Computed values

Compound  Space group  System  Functional  Remark  Result
FeCuPt3Pd4  Fmm2  -  EAM (force field)  -  cell volume per atom 13.9 Å^3/atom
monoclinic VNbO4 (vanadium niobium oxide)  C2/m, No. 12  (001) facet, 12.5 Å film  HISS  doubtful: this k-mesh is coarse for a metal  ionization potential 6.48 eV